bare (110) face of molybdenum, HfCl4 adsorbed on a full inhibitor layer of trimethoxy(propyl)silane (bound by Si(nPr)(OMe)3 → SiC5H13O2* + CH2O* + ½ H2; 2.0 per nm²), less one molecule per cell,, 1.54 nm² cell
functional: transition-state theory on r²SCAN+rVV10
remark: not checked against measurements; it binds more strongly between the inhibitors; with estimated vibrations
Arrhenius activation energy E_a,des for desorption of the intact molecule, T = 250 °C: 2.68 eV
log10 of the attempt frequency for molecular desorption in s⁻¹ at 250 °C: 17.1
common logarithm of k_des in s⁻¹ for the molecularly adsorbed species leaving intact at 150 °C: -14.8
common logarithm of k_des in s⁻¹ for the molecularly adsorbed species leaving intact at 250 °C: -8.7
common logarithm of k_des in s⁻¹ for the molecularly adsorbed species leaving intact at 350 °C: -4.5

Cl_N defect in a freestanding h-BN monolayer
functional: HSE06
remark: the conduction band edge is a weakly bound state; a charge is only barely stable; such values missed their lab check
transition level ε(+2/+1) measured down from the CBM: 5.86 eV
donor ionization energy (+1/0): 5.57 eV

gas-phase ion-pair formation e⁻ + AsH2(vinyl) → AsH2⁻ + C2H3⁺ + e⁻
functional: ωB97M-V//ωB97X-D3(BJ)
remark: not checked against measurements
reaction threshold energy from thermochemistry at 0 K: 10.29 eV

methylated amorphous SiO2 as a model for SiOCH, with 2.8 Si–CH3 nm⁻² and 1.4 OH nm⁻², reaction O-H* + CoCp2 → O-Co(C5H5)* + CpH (CoCp2 = bis(cyclopentadienyl)cobalt) at a full inhibitor layer of (dimethylamino)trimethylsilane (bound by SiMe3(NMe2) + H* → SiC3H9* + C2H7N; 0.7 per nm²), 1.45 nm² cell, gas at 10 Pa
functional: transition-state theory on r²SCAN+rVV10
remark: not checked against measurements; one patch of a glass that a learned potential made; the slab may have a lower form; with estimated vibrations
log10 of the first-order rate constant for desorption of the gaseous product in s⁻¹ at 250 °C: 8.3
log10 of the reactive sticking probability at 250 °C: -15.0